Within DD-RSH-CAM + a hydrogenic model with r2SCAN's band mass, substitutional germanium in trigonal tellurium in P3_121 (remark: an unsure finite-size correction; not converged with the cell's size; spin-orbit coupling matters here, and is left out; this method missed its lab check) is found to have a transition level above valence band (0/-1) of 0.00 eV and a transition level below conduction band (0/-1) of 0.44 eV. An O atom (bonded to 3 In at 2.08 to 2.12 Å) in a-InGaO (In:Ga = 2:1) (pristine structure from quench run 1) was studied in DFT-r2SCAN (remark: such values missed their lab check; a learned potential made the glass), where its quadrupole coupling C_Q of ¹⁷O equals 4.55 MHz and its field-gradient asymmetry η equals 0.52. An F atom (in F5Mo; bonded to Mo, and to Al of the surface; one of 4 alike) of the adsorbed product of the step MoF6 → MoF5* + F* on clean Al(111) surface (surface concentration Γ = 0.91 nm⁻²) was studied in r2SCAN ΔSCF on r2SCAN+rVV10 geometries (remark: not checked against measurements; the product may have lower forms), where its core-level F 1s binding-energy shift (relative to F bonded to Mo in gaseous MoF6, after adding the adsorbate-free surface's work function) equals -3.69 eV, its initial-state part of the F 1s shift (relative to F bonded to Mo in gaseous MoF6, after adding the adsorbate-free surface's work function) equals -1.57 eV and its final-state (screening) part of the F 1s shift (relative to F bonded to Mo in gaseous MoF6, after adding the adsorbate-free surface's work function) equals -2.12 eV. One He atom in glassy Al2O3 (most stable site in a single supercell, center 2.34 Å from the nearest unperturbed host atom, shortest guest–host distance d(He–Al) = 2.36 Å, static) was studied in r2SCAN+rVV10 (remark: a learned potential made the glass), where its Bader charge of He equals -0.03 e, its largest displacement of an atom of the glass equals 0.04 Å and its strain energy of the glass equals 0.01 eV. gaseous Ru(MeCp)(NH2)⁺ (doublet, cation of: amido(methylcyclopentadienyl)ruthenium) was studied in ωB97X-D3(BJ), where its shortest Ru-C distance (center to ligand) equals 2.093 Å, its longest Ru-C distance (center to ligand) equals 2.273 Å, its Ru-N distance equals 1.857 Å and its MeCp-Ru-N angle equals 137 degrees. gaseous Co(allyl)(CO)3 was studied in PBE0-D3(BJ), where its shortest Co-C distance (centre to ligand) equals 1.755 Å, its longest Co-C distance (centre to ligand) equals 2.070 Å, its intrinsic atomic orbital charge on the central Co equals 0.68 e and its Bader charge on the central Co equals 0.58 e. An ordered monolayer of the thiol C11H22S (R-SH → RS* + H*, R = undec-10-enyl, H* on a surface anion) on unmodified Cu2O (111) surface (Γ = 3.23 molecules nm⁻², 1/cell) was studied in optB88-vdW on rev-vdW-DF2 geometries (remark: this kind of calculation missed its lab check; such changes were mostly too negative; a non-stoichiometric surface may be more stable; includes a rearrangement of the surface), where its change in work function on coating (the step in the vacuum level, with no band bending) equals -1.17 eV. Within ωB97M-V/C-PCM//B3LYP-D4, hydrolysis of the Si–N bond in the silicon nitride cluster model Si(NH2)2F-NHSiH3 by water in aqueous solution (associative route in pure H₂O, 2 explicit waters in addition to the reactants) (remark: this method missed its lab check) is found to have a Gibbs energy of the fourth intermediate relative to the separated reactants (adduct, 25 °C) of 21.6 kJ/mol, a Gibbs energy of the fifth transition state relative to the separated reactants (Si-N breaks, 25 °C) of 36.7 kJ/mol and a Gibbs energy of the product complex relative to the separated reactants (25 °C) of -58.9 kJ/mol. CN* → C* + N* on the Al-terminated (110) surface of Al3Ta was studied in r2SCAN+rVV10//rev-vdW-DF2 (remark: the same calculation in rev-vdW-DF2 missed its lab check), where its activation barrier from the adsorbed reactant equals 1.64 eV. dissociative electron attachment to gas-phase BCl2Br yielding BCl2⁻ + Br was studied in PBE0-D3(BJ)//ωB97X-D3(BJ) (remark: not checked against measurements), where its thermochemical threshold energy at 0 K equals 3.07 eV. Within transition-state theory on HSE06-D3(BJ)//r2SCAN+rVV10, the reaction HfCp2Me2 → Hf(C5H5)2Me* + Me* (opening one of the surface's Si-Si bonds; HfCp2Me2 = bis(cyclopentadienyl)dimethylhafnium) on 2×1-reconstructed Si(100) with both atoms of each dimer terminated by one H apiece (1.18 nm² periodic slab, gas held at 10 Pa) (remark: r2SCAN+rVV10 missed its lab check on sticking probabilities; a lower path may exist; with estimated vibrations) is found to have a log10 of the rate constant of the reaction from the adsorbed state in s⁻¹ (250 °C) of -8.7. Within DD-RSH-CAM, a ruthenium-on-hafnium substitution in zircon-type hafnium silicate is found to have an emission width at 300 K (hole capture at charge -2) of 0.68 eV. The reaction SiMe3(NMe2) → SiMe3* + NMe2* (dissociative adsorption) on W(110) with a 0.5 ML p(2×1) O overlayer in threefold hollow sites (in-plane supercell area 1.13 nm²) was studied in r2SCAN+rVV10 (remark: this method missed its lab check on barriers), where its activation barrier (from the adsorbed state) equals 0.67 eV, its transition-state energy (relative to the separated reactants) equals -0.19 eV, its reverse barrier equals 1.32 eV and its overall barrier (largest rise from any state to a later one) equals 0.67 eV. gaseous ZrCl3Br (name: bromotrichlorozirconium) was studied in ωB97M-V//ωB97X-D3(BJ), where its change in the cation's energy on relaxing from the neutral's geometry equals -0.56 eV and its change in the anion's energy on relaxing from the neutral's geometry equals -0.53 eV. Si vacancy in Ni2Si in Pnma was studied in DFT-PBEsol (remark: the same calculation in r2SCAN missed its lab check on diffusion in compounds), where its effective formation energy (stoichiometric crystal at 300 °C) equals 1.13 eV. Within optB86b-vdW, a parallel bilayer of H-MoTe2 midway between AbA BcB and AbA CaC stacking (at +1% biaxial strain, sites lettered from the bottom, anions in capitals) (remark: not checked against measurements; sensitive to the choice of valence shells) is found to have an energy relative to AbA BcB stacking of 23.38 meV per unit cell and an interlayer spacing between the facing atomic planes of 3.573 Å. Within DFT (LDA), α-PbO2-like TiO2 with 2 Ti → Sc and 1 O vacancy per 12-formula-unit cell (most favorable arrangement found, no external stress) (remark: the same calculation in r2SCAN+rVV10 missed its lab check; the rutile cell can't hold a distortion that may lower it; these methods wrongly put other TiO2 phases below rutile; the α-PbO2-type cell's phonons weren't tested) is found to have an energy relative to the rutile phase of -34.2 meV per formula unit. Randomly distributed Al vacancies in Al3Ru2 in I4/mmm (3.0 defects per 100 lattice sites, i.e. 5% of the Al sublattice) was studied in r2SCAN on PBEsol geometries, where its rough share of the projected density of states at the Fermi level (on Al) equals 5 % and its rough share of the projected density of states at the Fermi level (on Ru) equals 95 %. Within r2SCAN-D4//ωB97X-D3(BJ), the gas-phase ion-pair formation e⁻ + SiF(OMe) → SiF⁺ + OCH3⁻ + e⁻ (remark: not checked against measurements) is found to have a thermochemical threshold energy at 0 K of 10.92 eV. Within HSE06 on r2SCAN geometries, a Ga atom (bonded to 4 O; 3.90 Å from the defect) at an O vacancy (charge 0; the missing O was bonded to 4 Ga; nearest metals Ga at 1.5 Å, Ga at 1.8 Å, Ga at 2.3 Å, Ga at 2.3 Å and Ga at 3.4 Å) in non-crystalline Ga2O3 (remark: such values missed their lab check; a learned potential made the glass) is found to have a quadrupole coupling C_Q of ⁷¹Ga of -19.8 MHz. An In atom (bonded to 6 O; 3.96 Å from the defect) at an O vacancy holding one H (charge -1; as H on metal; the missing O was bonded to 3 In and 1 Zn; nearest metals In at 1.9 Å, In at 2.2 Å, In at 2.2 Å, In at 2.4 Å and Zn at 2.9 Å) in amorphous In-Ga-Zn-O (In:Ga:Zn = 4:2:3) was studied in HSE06 on r2SCAN geometries (remark: such values missed their lab check, which had only other elements; a learned potential made the glass; it may ionize in a larger cell; metals trap two of the electrons, and in HSE06 such forms are almost never as stable as charge +1), where its quadrupole coupling C_Q of ¹¹⁵In equals 232 MHz. Within PBE0-D3(BJ)//ωB97X-D3(BJ), the gas-phase ion-pair formation e⁻ + BH(OMe)2 → B(OMe)2⁺ + H⁻ + e⁻ (remark: not checked against measurements) is found to have a thermochemical threshold energy at 0 K of 9.89 eV. Within r2SCAN+rVV10, the perovskite phase of SrZrO3 ((001) layer biaxially strained by -1%, P21/m space group, pseudocubic a axis no longer than b) (remark: not checked against measurements) is found to have a lattice constant a of 4.059 Å, a lattice constant b of 4.059 Å, a lattice constant c of 4.132 Å, a volume per formula unit of 68.08 Å³, a mean bond angle at the anions that join octahedra of 155.2 degrees and a largest deviation of a cell angle from 90° of 0.4 degrees. a (001) superlattice of anatase TiO2 and SnO2 (2 and 2 cation planes in turn, stress-free, space group Pmma, the ideal anatase cell's axes a ≤ b, single domain at 0 K and fixed strain) was studied in DFT (LDA) (remark: the same calculation in r2SCAN+rVV10 missed its lab check), where its permittivity between fields of ±1 MV/cm (normal to the layers) equals 13.5, its polarization induced by 1 MV/cm (normal to the layers) equals 1.10 μC/cm² and its energy density stored at 1 MV/cm (normal to the layers) equals 0.55 J/cm³. cyclo[CH(SiCl3)CHCHCHCH] in the adsorbed state on the (210) facet of TiSi terminated by silicon (Miller indices for b < c < a) was studied in optB88-vdW//rev-vdW-DF2 (remark: the same calculation in rev-vdW-DF2 missed its lab check on binding energies), where its harmonic free energy of adsorption at 10 Pa (200 °C) equals 0.22 eV, its harmonic free energy of adsorption at 10 Pa (300 °C) equals 0.49 eV and its harmonic free energy of adsorption at 10 Pa (400 °C) equals 0.75 eV. the reaction SiH4* → SiH3* + H* on Si-terminated CoSi2(111) precovered with 3.6 CO per nm² (slab cell with a surface area of 1.12 nm²) was studied in RPBE//rev-vdW-DF2, where its reverse activation barrier from the separately adsorbed products equals 1.02 eV and its energy of the transition state relative to the gas-phase reactant equals 0.92 eV. the loss of one H atom from adsorbed CHCHCCH to the Ru(10-15) surface, leaving CHCHCC* and H* was studied in r2SCAN+rVV10//rev-vdW-DF2 (remark: the same calculation in rev-vdW-DF2 missed its lab check), where its activation barrier from the adsorbed reactant equals 0.49 eV. A Zn atom (bonded to 4 O at 1.96 to 2.03 Å) in amorphous In-Ga-Zn oxide (In:Ga:Zn = 1:3:6) (defect-free, quenched sample 3) was studied in LAK on r2SCAN geometries (remark: such values missed their lab check; a learned potential made the glass), where its quadrupole coupling C_Q of ⁶⁷Zn equals 19.7 MHz. Within optB88-vdW//rev-vdW-DF2, the reaction Al(CH3)I2* → Al(CH3)I* + I* on Mo(110) (remark: the same calculation in rev-vdW-DF2 missed its lab check; the path may not begin at the reactant's pose) is found to have an energy of the transition state relative to the gas-phase reactant of -0.94 eV. the ligand substitution reaction [In(H2O)6]³⁺ + C5H5N → [In(C5H5N)(H2O)5]³⁺ + H2O in water (ligand, in any protonation state: pyridine) was studied in ωB97M-V/SMD//B3LYP-D4 with 12 explicit outer waters (remark: this method missed its lab check; the method's mean absolute error on like measurements is 1.8 log units), where its log10 of the binding constant at 25 °C equals 5.7 and its standard Gibbs energy of reaction at 25 °C equals -32.7 kJ/mol. Within HSE06 ΔSCF on r2SCAN geometries, an O atom (neighbours Zn at 2.10 Å (which has 5 O), In at 2.20 Å (5 O), In at 2.27 Å (5 O), In at 2.33 Å (6 O); 2.66 Å from the defect) at an O vacancy (charge +2; the missing O was bonded to 2 In and 2 Zn; nearest metals Zn at 2.5 Å, Zn at 2.5 Å, In at 2.5 Å, In at 3.0 Å and Zn at 3.1 Å) in amorphous In-Ga-Zn-O (In:Ga:Zn = 2:1:3) (remark: not checked against measurements; a learned potential made the glass; without the cell's charged background, about 0.2 eV higher per unit of positive charge) is found to have a core-level O 1s binding-energy shift (relative to its element's mean in the defect-free film) of 0.02 eV. An O atom (bonded to 2 In and 1 Ga; 3.88 Å from the defect) at interstitial H (charge -1; as a hydroxyl; nearest metals Zn at 2.4 Å, Ga at 2.5 Å, In at 2.5 Å, In at 3.0 Å and Ga at 3.2 Å) in amorphous In-Ga-Zn-O (In:Ga:Zn = 2:2:1) was studied in HSE06 on r2SCAN geometries (remark: such values missed their lab check; a learned potential made the glass; it may ionize in a larger cell; metals trap two of the electrons, and in HSE06 such forms are almost never as stable as charge +1), where its quadrupole coupling C_Q of ¹⁷O equals 5.03 MHz.